Computed values

[PBEsol] Al2LaPt3 (P6/mmm, #191), Sn_{Al}, 1 in 12: density of states within about 0.4 eV of the Fermi level = 0.387 states/eV per atom
[HSE06] GaMnNiPd (I-4m2, #119), (100) surface plane, 9.5 Å film: calculated band gap = 0.00 eV
[AM05] AuPtTi (P4/nmm, #129), (110) surface plane, 9.5 Å film (remark: doubtful): density of states within about 0.2 eV of the Fermi level = 0.630 states/eV per atom
[PBEsol] As2FeU (P4/nmm, #129), (100) surface plane, 5.9 Å film: surface energy = 1.57 J/m²
[HSE06] LaPSe (Pnma, #62), neutral V_{P}, 24-atom cell, from the pure elements (remark: doubtful: it includes the strain energy of another functional's geometry): defect formation energy = 1.07 eV
[r²SCAN+D3(BJ)] AlGa2InS2Te2 (Cm, #8): calculated band gap = 1.10 eV
[r2SCAN] TiSi2 (P3212), Ag substituting for Si, 1 in 18: density of states within about 0.4 eV of the Fermi level = 0.481 states/eV per atom
[r²SCAN+SOC] LaN6Y5 (C2/m, #12), Sc_{Y} (site 2 of 3), 1 in 20: substitution energy = 0.20 eV
[r2SCAN] CaGeSr (P31m, #157), Na_{Sr}, 1 in 9: lattice constant a = 8.116 Å, lattice constant c = 4.781 Å, mean distance from the doped site to its 15 nearest neighbours = 3.738 Å, change in volume per atom = -0.890 %
[GW (G₀W₀@r²SCAN)] AlBN2 (R3m), (11-20) surface, 4.3 Å film: calculated smallest direct gap = 3.382 eV
[r2SCAN] Li3MgO (R-3m): lattice constant a = 5.805 Å, lattice constant c = 7.105 Å, density = 1.469 g/cm³, mean distance to the nearest neighbour = 2.222 Å, mean distance from Mg to its 12 nearest neighbours = 2.902 Å
[PBEsol] Al5HfRh6 (C2/m, #12), neutral V_{Al} (site 2 of 3), 36-atom cell: density of states within about 0.4 eV of the Fermi level = 0.288 states/eV per atom
[r2SCAN] AlCo2Mn, (110) film, about 10 Å thick, with Zn for the outermost Al (remark: doubtful): work function = 4.75 eV
[HSE06] L12 NbRh3, Cu_{Rh}, 4.17% Cu: density of states within about 0.4 eV of the Fermi level = 0.440 states/eV per atom
[rVV10] BiBrS (P21/m, #11), sheet, 1 layer: electron affinity = 5.11 eV
[HSE12] GeP (R3m, #160), sheet, 3 layers (remark: doubtful): ionization potential = 5.46 eV
[PET-MAD-S 1.6 (machine-learned potential)] BiGeLa4Te2 (P2/m, #10), In_{Bi}, 1 in 4: substitution energy = 2.64 eV
[r2SCAN] Ag3NO3Se (R3c, #161), P_{Se}, 1 in 4: lattice constant a = 8.410 Å, lattice constant c = 11.41 Å, mean distance from the doped site to its 4 nearest neighbours = 1.576 Å, change in volume per atom = -2.476 %
[PBEsol] Pt12ScSn3 (P4/mmm, #123), neutral V_{Sn} (site 2 of 2), 32-atom cell: density of states within about 0.4 eV of the Fermi level = 0.580 states/eV per atom
[SOGGA] Bi2In2Pd4SbSn (Cm, #8): volume = 21.8 Å³ per atom
[WC] Nb2Sn3 (Cmce, #64), (001) surface plane, 10.6 Å film: work function = 4.10 eV
[r2SCAN] HfN6W3Zr2 (P3, #143): density = 11.82 g/cm³, mean distance to the nearest neighbour = 2.098 Å, lattice constant a = 5.257 Å, lattice constant c = 5.849 Å, mean distance from Hf to its 3 nearest neighbours = 2.200 Å, mean distance from Zr to its 3 nearest neighbours = 2.176 Å
[vdW-DF3-opt1] MoNi2 (I4/mmm), (001) surface, 16.1 Å film: work function = 4.50 eV
[MS1] BaSi2 (C2/m), (010) surface, 4.2 Å film: work function = 3.70 eV